Crystal	Space group	System	Method	Maximum local spin moment [Bohr magnetons]
MgNiF₄	Cmmm, orthorhombic	-	DFT (PBEsol)	1.722
ordered Zr₁.₅Hf₁.₅N₄	Imm2, orthorhombic	point defect Va_Hf× (6-fold site), 28 atoms per supercell	BLYP	0.335